Computed values

| Crystal | Functional | Work per unit area to separate the interface into two free surfaces [J m-2] | Shortest interatomic distance across the interface [Å] | Work function difference (Al minus As) [eV] |
|---|---|---|---|---|
| α-Al(111)/rhombohedral As(0001) stack | r²SCAN+rVV10 | 0.672 | 2.65 | -0.293 |